CH2OH on C6H6/Mo(321) at a precoverage of 1.2 C6H6/nm² (1.67 nm² of surface per periodic cell) was studied in rev-vdW-DF2 (remark: this method missed its lab check on clean surfaces; the clean surface's cell may differ in width), where its E_ads − E_ads(clean surface), positive if weaker equals 0.08 eV.
Within rev-vdW-DF2, CH2CH2OH adsorbed on Ir(111) precovered with 1.9 hfac per nm² (1.61 nm² cell, hfac: hexafluoroacetylacetonate) (remark: this method missed its lab check on clean surfaces; the clean surface's cell may differ in width) is found to have an E_ads − E_ads(clean surface), positive if weaker of -0.07 eV.
Al(N(CH3)2)3 adsorbed on Al-terminated RuAl(100) precovered with 5.0 Cl per nm² (1.61 nm² of surface per periodic cell) was studied in r2SCAN+rVV10//rev-vdW-DF2 (remark: the same calculation in rev-vdW-DF2 missed its lab check on clean surfaces; it binds differently on the clean surface), where its E_ads − E_ads(clean surface), positive if weaker equals -0.69 eV.
Within optB88-vdW//rev-vdW-DF2, SiH4 on Ni/Si-terminated NiSi(111) at an EtCp precoverage of 1.9 per nm² (1.54 nm² of surface per periodic cell) (remark: the same calculation in rev-vdW-DF2 missed its lab check on clean surfaces; an adsorbed state may be short-lived; the clean surface's cell may differ in width) is found to have an E_ads − E_ads(clean surface), positive if weaker of -0.07 eV.
CH3CH(CH3)OH on the hfac-covered Rh(111) surface (1.3 hfac nm⁻²) (1.57 nm² cell, hfac: hexafluoroacetylacetonate) was studied in r2SCAN+rVV10//rev-vdW-DF2 (remark: the same calculation in rev-vdW-DF2 missed its lab check on clean surfaces; the slab's lower magnetic state isn't used; the clean surface's cell may differ in width), where its E_ads − E_ads(clean surface), positive if weaker equals -0.54 eV.
Within r2SCAN+rVV10//rev-vdW-DF2, Si2H6 adsorbed on Si-terminated CoSi2(111) precovered with 1.3 iPr-amd per nm² (1.49 nm² cell, iPr-amd: N,N'-diisopropylacetamidinate) (remark: the same calculation in rev-vdW-DF2 missed its lab check on clean surfaces; the clean surface's cell may differ in width) is found to have an E_ads − E_ads(clean surface), positive if weaker of 0.03 eV.
Within rev-vdW-DF2, SiHCl2 adsorbed at 1.8 C6H6 nm⁻² precoverage on the Si-terminated tetragonal MoSi2(112) surface (1.65 nm² of surface per periodic cell) (remark: this method missed its lab check on clean surfaces; an adsorbed state may be short-lived; the clean surface's cell may differ in width) is found to have an E_ads − E_ads(clean surface), positive if weaker of 0.01 eV.
Al(CH3)3 adsorbed on Ru(0001) precovered with 2.5 acac per nm² (1.59 nm² cell, acac: acetylacetonate) was studied in r2SCAN+rVV10//rev-vdW-DF2 (remark: the same calculation in rev-vdW-DF2 missed its lab check on clean surfaces; an adsorbed state may be short-lived; the clean surface's cell may differ in width; it binds differently on the clean surface), where its E_ads − E_ads(clean surface), positive if weaker equals 1.10 eV.